Computed values

Calculations on a (001)-oriented Cd₂Au₃ surface in C2/m (14.2 Å thick film) with DFT (PBE) (remark: doubtful: it includes the strain energy of another functional's geometry) yield an E_surf of 0.63 J m⁻². Calculations on a (110)-oriented ordered MgS₀.₅Se₀.₅ surface in P4/mmm (13.3 Å thick film) with SevenNet-l3i5 (machine-learned potential) yield an E_surf of 0.29 J m⁻².